{"compound": "Tb2Ti2O5S2", "space_group": "I4/mmm", "method": "GW (G0W0@r2SCAN)", "remark": "4f levels left out", "calculated band gap [eV]": 2.51}
{"compound": "TiNi14Ga", "space_group": "P4/mmm", "method": "r²SCAN", "states at the Fermi level per eV per atom of its element (Ti 3d)": 0.45, "states at the Fermi level per eV per atom of its element (Ni 3d)": 1.12, "states at the Fermi level per eV per atom of its element (Ga 4s)": 0.035, "states at the Fermi level per eV per atom of its element (Ga 4p)": 0.21}